1. rocksalt magnesium monoxide, Br_O center, net charge +1 e: r²SCAN off-centre shift of bromine relative to the lattice site 0.00 angstrom
2. 4H-SiC [P63mc], Br on C's site, 4H polytype, hexagonal (h) C site, charge +3: r²SCAN off-centre shift of bromine relative to the lattice site 0.02 angstrom